Simulation summary

amorphous SiO₂ bearing 2.1 trimethylsiloxy groups and 2.1 OH groups per nm², etch step (*O)3Si(OH) + HF(g) + NH3(g) → (*O)2SiF(OH) + *OH + NH3(g) (HF breaking the Si-O back bond, with NH3 as the proton's relay), surface Si with pre-reaction bonds to O of 1.60, 1.61, 1.62 and 1.65 Å, of which the 1.61 Å one breaks, lateral cell area 1.45 nm² by r2SCAN+rVV10 (remark: not checked against measurements; one patch of a glass that a learned potential made; one site of one small amorphous model) => E_rxn (non-interacting products minus non-interacting reactants) 0.70 eV, ΔE on going from isolated reactants to isolated products at the preferred site among those tested -1.02 eV, final-state energy relative to the separated reactants (products still adsorbed) 0.07 eV